DFT results

At the PBEsol's harmonic phonons, and in part a learned potential's expansion of a structure that it relaxed and DFT didn't level, disodium telluride (Na₂Te) (Fm3̄m, no. 225) shows a zero-point shift of the gap of -135 meV, a shift of the gap at 300 K from the static crystal's of -332 meV and a change of the gap with temperature near 300 K of -0.878 meV/K.